formula	symmetry	system	theory	remark	result
zinc blende aluminum arsenide	F-43m	O$_{\mathrm{i}}$ center, q = -2, n$_{def}$ = 1 × 10²⁰ cm⁻³, no scattering by free carriers	PBEsol (partly with r²SCAN force constants) + T-matrix and Boltzmann transport	the same calculation in r2SCAN missed its lab check on dopants that give free carriers; the defect's scattering is probably a little low	lattice thermal conductivity at 300 K (free paths limited by boundaries to 20 nm) 5.15 W/(m K); lattice thermal conductivity at 300 K (free paths limited by boundaries to 100 nm) 9.76 W/(m K); lattice thermal conductivity at 300 K (free paths limited by boundaries to 1000 nm) 18.2 W/(m K)
bond scission of adsorbed CH$_{3}$N that gives CH$_{3}$* and N* on ruthenium (0001)	-	-	harmonic transition-state theory on optB88-vdW//rev-vdW-DF2	the same calculation in rev-vdW-DF2 missed its lab check on barriers	log10 of the forward rate constant in s⁻¹ (200 °C) -1.8; log10 of the forward rate constant in s⁻¹ (300 °C) 0.9; log10 of the forward rate constant in s⁻¹ (400 °C) 2.8; log10 of the backward rate constant in s⁻¹ (300 °C, per site at unit coverages) -1.2
glassy Al$_{2}$O$_{3}$	-	reaction Al-O + HBr → Al-Br + H-O of one molecule with one Al-O bond, for one representative 1.74 Å Al–O bond, attacked Al coordinated by 4 O, leaving O by 3 Al, at 114° and 116° to the breaking bond	r²SCAN+rVV10	this method missed its lab check on reaction energies; a learned potential made the glass; other bonds change too; the search is unsure in glasses with a metal; the attacked bond doesn't fully break	free energy of reaction (each gas at 1 bar, 25 °C) 1.77 eV; free energy of reaction (each gas at 1 bar, 400 °C) 2.39 eV; free energy of reaction (each gas at 1 bar, 900 °C) 3.18 eV
short-circuited TiN(111)/Hf$_{0.5}$Zr$_{0.5}$O$_{2}$(001)/TiN(111) capacitor with a polar Pca2_1 film and Ti-terminated electrodes	-	monodomain ordered-alloy film 8 cation layers thick, rock-salt TiN strained into registry with it, atomically sharp interfaces, cubic fluorite taken as zero polarization, O added to the top interface at 1/2 per outermost cation, P$_{up}$ state (toward the top electrode)	TASK on r²SCAN+rVV10 geometries	not checked against measurements	out-of-plane electric field in the film (negative if it opposes the polarization) -3.5 MV/cm
gas-phase reaction [Zr(vinyl)4]2 → 2 Zr(vinyl)4	-	-	a collision-limit estimate on ωB97M(2)//PBE0-D3(BJ)	not checked against measurements	log10 of an upper bound on the high-pressure rate constant in s⁻¹ (200 °C) 12.1
CH$_{3}$O(ads) on Rh(111)	-	cell cross-section 1.01 nm^2	RPBE//rev-vdW-DF2	at best metastable in rev-vdW-DF2	mean formation energy per adsorbate (11.9 per nm², against CH4(g), H2O(g) and H2(g)) 2.93 eV
reaction Ti(N(CH3)2)2Cl2* → Ti(CH3NCH2)(N(CH3)2)Cl2* + H* on Si-terminated C54-TiSi2(111)	-	-	RPBE//rev-vdW-DF2	this method puts whole depositions too far uphill	reaction energy (each species adsorbed separately) 0.88 eV
amorphous 4:2:3 indium-gallium-zinc oxide	-	In atom (bonded to 5 O; to 6 O without the defect; 2.52 Å from the defect) at an O vacancy (charge +2; the missing O was bonded to 2 In, 1 Ga and 1 Zn; nearest metals Ga at 2.1 Å, In at 2.4 Å, In at 2.5 Å, Zn at 2.7 Å and In at 3.0 Å)	HSE06 on r²SCAN geometries	such values missed their lab check, which had only other elements; a learned potential made the glass	quadrupole coupling C_Q of ¹¹⁵In -140 MHz
transfer of one hydrogen atom from SiH$_{4}$* to the surface, leaving SiH$_{3}$*, on Cl-modified CoSi(100) (Co/Si-terminated, 8.5 preadsorbed Cl/nm²)	-	cell cross-section 1.17 nm^2	optB88-vdW//rev-vdW-DF2	not checked against measurements; the surface itself rearranges	reaction energy (each species adsorbed separately) 0.55 eV
amorphous InGaZnO4 (cooled at 3 K/ps)	-	O atom (bonded to 1 In, 1 Ga and 2 Zn; to 1 Ga and 2 Zn without the defect; 2.64 Å from the defect) at an O vacancy holding two H (charge 0; as two H on metals; the missing O was bonded to 3 Ga; nearest metals Ga at 1.6 Å, Ga at 2.1 Å, Ga at 2.8 Å, Ga at 2.9 Å and Zn at 3.3 Å)	LAK on r²SCAN geometries	such values missed their lab check; a learned potential made the glass; includes a lasting rearrangement of the glass	quadrupole coupling C_Q of ¹⁷O 2.17 MHz
t-Hf$_{0.5}$Zr$_{0.5}$O$_{2}$ (space group P42/nmc) co-doped with 12.5% Al and 6.25% Ge on cation sites plus 3.12% compensating V_O per O site	-	0 GPa, Hf$_{13}$Zr$_{13}$Al$_{4}$Ge$_{2}$O$_{62}$ quasirandom supercell, single configuration	r²SCAN+rVV10	the tetragonal cell is distorted, and is tetragonal only on average	volume per cation site 32.63 Å³
gas-phase reaction LaOF⁻ → LaF⁻ + O	-	-	ωB97M-V//ωB97X-D3(BJ)	not checked against measurements; the ion may have a lower form	dissociation energy at 0 K 7.30 eV
a single Bi adatom on monolayer MoS2	-	-	DFT (PBEsol)	the same calculation in r2SCAN+rVV10 missed its lab check on metal adatoms; the program warned about an electronic state	adsorption energy from the free atom (negative if bound) -0.335 eV
the gas-phase reaction [Al(vinyl)3]2 → 2 Al(vinyl)3	-	-	CCSD(T)//PBE0-D3(BJ)	not checked against measurements	dissociation enthalpy at 298 K 96.3 kJ/mol
freestanding (101)-oriented ZrO$_{2}$ thin film 8 cation layers thick, cut from the ferroelectric orthorhombic Pca2_1 phase	-	ε$_{biaxial}$ = +3%, 1 OH⁻(ads) on P+ and 1 H⁺(ads) on P− per cell of area 39 Å², polar axis ∥ [001]	LDA on r²SCAN+rVV10 geometries	not checked against measurements	surface energy (mean of both faces, relative to the equally strained crystal and free H2O at 0 K) 1.2 J/m2; energy relative to the bulk monoclinic (P21/c) phase without strain and free H2O at 0 K 522.2 meV per cation; energy of the equally strained crystal that it was cut from relative to the bulk monoclinic (P21/c) phase without strain 140.1 meV per cation; energy change from the bare film (per pair of charges put on the faces, taking up H2O, negative if favorable) -2.189 eV
zinc blende boron arsenide	-	C$_{\mathrm{i}}$ center, defect charge +1, spin moment 1 μ$_{B}$, 1×10²⁰ defects per cm³, phonon-electron scattering not included	r²SCAN + T-matrix and Boltzmann transport	this method missed its lab check on dopants that give free carriers; leaves out scattering by the defect's spin or reorientation	lattice thermal conductivity at 300 K (free paths limited by boundaries to 20 nm) 19.1 W/(m K); lattice thermal conductivity at 300 K (free paths limited by boundaries to 100 nm) 50.8 W/(m K); lattice thermal conductivity at 300 K (free paths limited by boundaries to 1000 nm) 95.6 W/(m K)